[r²SCAN] La₄PdPt₂ (space group C2/m, No. 12): formation energy = -0.94 eV atom⁻¹
[r²SCAN] La₂MgRh₃Sb₄ (space group P4̄m2, No. 115): formation energy = -0.91 eV atom⁻¹
[r²SCAN+U] Tl₂MgCrF₆ (space group I4/mmm, No. 139): formation energy = -2.74 eV atom⁻¹
[r²SCAN] CsBiMo₂O₈ (space group P3̄, No. 147): formation energy = -2.03 eV atom⁻¹
[r²SCAN] MgTi2Ir2 (space group P4/mbm): formation energy = -0.74 eV atom⁻¹
[r²SCAN] La₂Ni₃Si₅ (space group Ibam, No. 72): formation energy = -0.77 eV atom⁻¹
[r²SCAN] Sc₅NiAu₄ (space group P4/mmm, No. 123): formation energy = -0.77 eV atom⁻¹
[r²SCAN] Zr10CoSb5 (space group I422): formation energy = -0.72 eV atom⁻¹
[r²SCAN+U+rVV10] C₄H₁₄N₂O₁₀S₂V (space group P1̄, No. 2): formation energy = -0.91 eV atom⁻¹
[r²SCAN] CsRu(AsO4)2 (space group P-3): formation energy = -1.35 eV atom⁻¹
[r²SCAN] CaAuIn₄ (space group Cmcm, No. 63): formation energy = -0.43 eV atom⁻¹
[r²SCAN] Y₂PdZn (space group P4/mmm, No. 123): formation energy = -0.63 eV atom⁻¹
[r²SCAN+rVV10] MgSnI₄ (space group C2/m, No. 12): formation energy = -0.86 eV atom⁻¹
[r²SCAN+rVV10] Cs₃ThU₂Te₆ (space group C2/m, No. 12): formation energy = -1.31 eV atom⁻¹
[r²SCAN+rVV10] Cs₃NdTm₂Se₆ (space group C2/m, No. 12): formation energy = -2.02 eV atom⁻¹
[r²SCAN] Gd₂(CN₂)NBr (space group Cmmm, No. 65): formation energy = -1.46 eV atom⁻¹